TaCo2Ni (P4/mmm) / GGA-PBEsol / bulk modulus 261 GPa